Simulation summary

[r2SCAN, of the electrons alone, at long wavelengths] Na3Li9As4 (Pm-3m): n = 2.636, Δn = 0.000
[DFT (r2SCAN)] ZrI2 (R3m, #160): highest hole effective mass in any crystal direction = 38.34 mₑ, separation ΔE between the top valence band and the next lower band at the hole band edge = 3.00 eV, smallest vertical gap to the next band up among states near the conduction band edge = 0.78 eV, smallest energy separation to the next band among states near the valence band maximum = 3.00 eV, mean m* of the heavier charge carrier (r²SCAN) = 0.62 mₑ, contrast in directionality between electrons and holes from r²SCAN = 12.1
[r2SCAN+rVV10] I2O5 (P21/c): calculated band-gap energy = 3.17 eV
[DFT (r2SCAN)] ordered Cs0.25Rb0.25Na0.5O (P-3m1, #164): ε_inf = 2.74, min. optical phonon freq. (Γ point) = 46 cm-1, highest Γ-point phonon frequency including LO–TO splitting = 808 cm-1